1. 4H-SiC in P6<sub>3</sub>mc, hydrogen in an interstitial position next to gallium at the silicon position, 4H polytype, charge -1, spin 1/2, on the quasi-cubic site of Si, about Cs symmetry, nucleus: C with 3 Si at 1.85 to 1.87 Å, 1 Ga at 2.01 Å and 1 H at 2.07 Å, 2.07 Å from the atom with the most spin, mean of 2 alike: HSE06 hybrid DFT (remark: this charge is never the stable one) principal ¹³C hyperfine coupling constant of smallest magnitude 24.5 MHz, ¹³C hyperfine principal value A<sub>2</sub> (intermediate in magnitude) 24.6 MHz, ¹³C hyperfine principal value A<sub>zz</sub> (largest in magnitude) 38.8 MHz, core polarisation term of the ¹³C isotropic HFCC -3.90 MHz
2. baddeleyite (ZrO<sub>2</sub>), germanium at the zirconium position next to carbon at the oxygen position, charge +1, spin 1/2, on the O site with 4 Zr at a mean 2.21 Å, about C1 symmetry, nucleus: C with 1 O at 1.41 Å, 1 Ge at 1.90 Å and 2 Zr at 2.33 to 2.72 Å, part of the defect and with the most spin: HSE06 hybrid DFT (remark: this charge is never the stable one) principal ¹³C hyperfine coupling constant of smallest magnitude 30.7 MHz, ¹³C hyperfine principal value A<sub>2</sub> (intermediate in magnitude) 35.9 MHz, ¹³C hyperfine principal value A<sub>zz</sub> (largest in magnitude) 237 MHz, core polarisation term of the ¹³C isotropic HFCC -78.8 MHz